Q: What does r2SCAN give for Ca$_{3}$IrAl$_{3}$Si$_{2}$ (calcium iridium aluminum silicide) in P-62m?
A: The formation energy is -0.6 eV/atom.

Q: What does HSE06 give for the (100) surface of Hf2CrSi2 in P4/mbm (9.6 Å film)?
A: The density of electronic states g(E) within roughly 0.2 eV on either side of the Fermi level is 0.364 states/eV per atom, the near-E$_{F}$ spin polarization is -13.92 % and the largest atomic spin magnetic moment is 3.423 Bohr magnetons.

Task: estimate the PBEsol result for F substituting for O (3-fold site) in CoSO4 in Pnma (1 in 32) (remark: not the ground state).
Answer: energy of substitution 0.9 eV

Q: What does r2SCAN give for PbCd3Se3S in Cm?
A: The theoretical energy band gap is 1.5 eV.

Q: What does PBEsol give for Ir substituting for Pt (site 2 of 3) in Fe2Pt5Ni3 in P4/mmm (10% Ir)?
A: The density of electronic states g(E) within roughly 0.4 eV on either side of the Fermi level is 1.292 states/eV per atom, the near-E$_{F}$ spin polarization is -4.93 %, the net μ$_{spin}$ per cell is 12.1 Bohr magnetons and the largest atomic spin magnetic moment is 2.880 Bohr magnetons.

Task: estimate the MS2 result for K3Na3Cd3Sn2PbS12 in C2.
Answer: harmonic average of the effective mass of holes over crystal directions 1.026 m₀ and median energy of optical excitations 5.970 eV

Q: What does HSE12s give for the (010) surface plane of Ca$_{2}$Ni intermetallic in Pnma (9.9 Å thick film)?
A: The theoretical energy band gap is 0.0 eV.

Task: estimate the rVV10 result for a Cl dopant on a S site (Cl$_{S}$) (site 4 of 4) in TaWV$_{2}$S$_{8}$ (tantalum tungsten vanadium sulfide) in P-6m2 (1/24 substitution).
Answer: energy of substitution 0.9 eV

Task: estimate the HSE06 result for ordered CsMgZn$_{3}$As$_{1.5}$P$_{1.5}$ in C2 (remark: doubtful: it includes the strain energy of another functional's geometry).
Answer: formation energy referenced to the Pmm2 phases of CsMgZn$_{3}$As$_{3}$ and CsMgZn$_{3}$P$_{3}$ 2.712 meV per atom

Q: What does r2SCAN give for an Ag dopant on a Ni site (Ag$_{Ni}$) in Ni$_{4}$CuIn intermetallic in F-43m (1/16 substitution) (remark: not the ground state; doubtful)?
A: The density of electronic states g(E) within roughly 0.4 eV on either side of the Fermi level is 0.939 states/eV per atom.

Task: estimate the PBEsol result for Ta4CrW3N4 in I4mm.
Answer: density of electronic states g(E) within roughly 0.4 eV on either side of the Fermi level 0.295 states/eV per atom, G$_{H}$ 188.9 GPa, Hill-averaged Young's modulus 477.7 GPa, Γ-point frequency of the computational cell's topmost phonon branch 642.5 1/cm, formation energy referenced to the P4/nmm phases of TaCrN and TaWN 8.556 meV per atom and VRH Poisson's ratio 0.265

Task: estimate the PBEsol result for the (010) surface of Ga3AlN2As2 in Cm (5.3 Å film).
Answer: surface energy γ 0.5 J/m2